Calculated properties

According to PBEsol, Hf4MnFe3 (space group P4/mmm) has an a-axis lattice constant of 3.100 Å and a unit cell dimension c of 12.42 Å. According to HSE06, the (112̄0) face of rhombohedral YInSe₂ (space group R3m) (6.1 Å film) has a calculated lowest direct bandgap of 2.045 eV. At the GAM level, orthorhombic BaSr₂CaS₄ (space group Cmmm) shows a volume per atom of 28 Å³/atom. At the r2SCAN level, Mo substituting for V in V3Ni (space group Pm-3n) (1 in 24) shows a substitutional energy of 0.4 eV. According to r2SCAN, the (010) surface of Ca2Zn3Ge (space group Pmc21) (7.7 Å film) has a workfunction of 2.6 eV. At the r²SCAN+rVV10 level, Nb substituting for Zn in ZnTa2O6 (space group P42/mnm) (1 in 4) shows a calculated largest energy gap near the Fermi level of 2.466 eV and a calculated energy gap between occupied and unoccupied states of 0.000 eV. When undoped ZnTa2O6 (Pbcn) is measured, the band gap is 4.36 eV. According to LDA+SOC, the (010) surface of PtSeTe (space group P21/m) (9.8 Å film) has a workfunction of 5.1 eV. At the HSE06 level, the (101) face of tetragonal FeIn₂Se₄ (space group I4̄2m) (15.4 Å film) (remark: doubtful: this k-mesh is coarse for a metal) shows an electron affinity χ of 4.8 eV. According to SOGGA11, Ge_{In} in orthorhombic In₂SnO₅ (space group Cmcm) (1 in 8) (remark: doubtful: it includes the strain energy of another functional's geometry) has a substitutional energy of 1.4 eV. At the rVV10 level, monoclinic In₄Se₃S (space group P2/m) shows a polycrystalline shear modulus in the Voigt-Reuss-Hill approximation of 13.18 GPa, a Hill-averaged Young's modulus of 34.22 GPa and a Voigt-Reuss-Hill Poisson ratio ν_VRH of 0.298. At the r²SCAN+rVV10 level, orthorhombic SrV₃O₇ (space group Pmmn) shows a maximum local spin moment of 0.779 μ_B. At the HSE06 level, the (100) surface of Fe7Co (space group I4/mmm) (4.0 Å film) shows a maximum local spin moment of 3.204 μ_B. At the r2SCAN level, a sheet of ZrSn2Se6 (space group P-31m) (1 layer) (remark: doubtful: it includes the strain energy of another functional's geometry) shows an enthalpy of formation of -0.7 eV atom⁻¹. At the TM level, hexagonal Pt₂Sn₃ (space group P6₃/mmc) shows an average DOS within approximately ±0.4 eV of the Fermi level of 0.314 states/eV per atom. At the EV93 level, triclinic Al₂Te₂BrI (space group P1) shows a hole effective mass m_h* harmonically averaged over directions of 0.789 m_e. According to MVS, the (001) face of tetragonal HfGaAl (space group P4/nmm) (7.0 Å film) has a workfunction of 4.0 eV. According to LDA, an atomically thin sheet of monoclinic Hf₂ZrV₂Se₁₀ (space group C2/m) (2 layers) has a workfunction of 5.8 eV. At the rSCAN level, the (100) face of orthorhombic FrRb₄H₅ (space group Immm) (8.5 Å film) (remark: doubtful: it includes the strain energy of another functional's geometry) shows an E_surf of 0.2 J/m^2. According to LDA, a (101̄0) thin film of Fe₃Al (about 9 Å thick ({10-10} on the underlying hexagonal axes), with Ru for the outermost Fe) has a magnetic moment per atom of 1.2 Bohr magnetons per atom. At the BLYP level, a neutral Al vacancy in Cs2Al2P2O9 (space group P-1) (45-atom cell) (remark: doubtful: the moment doesn't fit the electron count, so bands are partly filled on this k-mesh) shows a net magnetic moment of the simulation cell (spin only) of 2.276 μ_B and a maximum local spin moment of 0.698 μ_B. At the PBEsol level, Sb_{In}⁰ (3-fold site) in trigonal InAlNSb (space group P3m1) (32-atom cell) shows an average DOS within approximately ±0.4 eV of the Fermi level of 0.228 states/eV per atom. According to mTASK, the (100) face of orthorhombic Zr₂Sn (space group Pnma) (8.9 Å film) has a workfunction of 2.9 eV. According to r2SCAN, a substitutional vanadium impurity at the Ti site (next to 8 Mn) in tetragonal Ti₄Mn₃Fe (space group P4/mmm) (1 in 16) (remark: doubtful) has an average DOS within approximately ±0.4 eV of the Fermi level of 0.793 states/eV per atom, a spin polarization around the Fermi energy of -58.01 %, a net magnetic moment of the simulation cell (spin only) of 10.3 μ_B and a maximum local spin moment of 2.271 μ_B. According to PET-OMat-S+D3(BJ) (machine-learned potential), Sb_{Se} in orthorhombic Cd₂SeTe (space group Pmc2₁) (1 in 8) has a substitutional energy of 1.8 eV.